Computed values

formula; system; functional; remark; E_barrier (polarization switching) [meV per 4-atom cell]
Janus monolayer of SnS-type PbGeS2 with the GeS half above and the PbS half below; uniform switching path, fixed lattice constants; r2SCAN+rVV10; not checked against measurements; 208.98
Janus monolayer of SnS-type SnGeS2 with the GeS half above and the SnS half below; uniform switching path, fixed lattice constants; LDA; not checked against measurements; 63.83